Simulation summary

crystal; method; energy from the start [eV]
Si: silicon with 2 Sn added and 3 Si removed, structure df6f35; PBEsol; -0.53
HfO2: polar orthorhombic HfO2 with 2 Si added, and 2 Hf and 1 O removed, in charge state +2, structure e3ce49; PBEsol; -0.88